Simulation summary

Within r2SCAN meta-GGA, magnesium germanium nitride (MgGeN2) (space group R-3m, #166) (+1.5% (10-10) biaxial strain) is found to have a volume of 9.6 Å³ per atom.